DFT results

## Ba2SrCaTa2O9 (P-3m1)
LDA results
remark: doubtful: it includes the strain energy of another functional's geometry
enthalpy of formation: -3.45 eV/atom

## tetragonal Cu2HgI4, +3% strain along [001], no Poisson relaxation
MACE-MPA-0+D3(BJ) (machine-learned potential) results
remark: without LO-TO splitting
highest optical phonon frequency at Γ: 135 cm^-1

## SrPbLaTaO6 (Cm), using the BaSrLaTaO6 cell parameters
r2SCAN results
computed minimum direct band gap: 3.761 eV

## MgCd2WO6 (R3)
r2SCAN results
remark: without LO-TO splitting
highest optical phonon frequency at Γ: 818 cm^-1

## LiCa2AgCl6 (R3)
PET-MAD-S 1.6 (machine-learned potential) results
K0: 33 GPa

## LaAuS2 (R-3m)
vdW-DF3-opt2 results
enthalpy of formation: -1.38 eV/atom

## GeSi2C3 (P3m1), using the TiSi2C3 cell parameters
HISS results
computed VBM–CBM gap: 2.90 eV

## InNiSe2 (P-6m2)
MACE-MPA-0 (machine-learned potential) results
highest Gamma-point phonon wavenumber of the calculated cell: 201.3 cm^-1

## pyrite-type RuS2, external pressure of 3 GPa
PBEsol results
Poisson's ratio from the Hill-averaged bulk and shear moduli: 0.235
longitudinal acoustic velocity (polycrystalline average): 7.831 km/s
aggregate shear-wave velocity VS: 4.608 km/s
θD from elastic constants: 626.9 K

## SnZrI5Cl (P1)
r2SCAN results
longitudinal acoustic velocity (polycrystalline average): 2.234 km/s
aggregate shear-wave velocity VS: 1.294 km/s
θD from elastic constants: 124.9 K

## CaLa2Te3 (P-3m1)
AM05 results
enthalpy of formation: -1.60 eV/atom

## GeSbTe3 (R-3)
LDA results
computed VBM–CBM gap: 0.00 eV

## CsRbLi2Se2 (P4mm)
mBEEF results
electron band mass: 0.34 m_e

## MgYCu4 (F-43m), using the MgYCo4 cell parameters
PET-OMat-S (machine-learned potential) results
remark: without LO-TO splitting
highest optical phonon frequency at Γ: 308 cm^-1

## Ti4GeSi (I422)
r2SCAN results
volume per atom: 15.8 Å³/atom

## SrTiGe (P4/nmm)
PBEsol results
enthalpy of formation: -0.48 eV/atom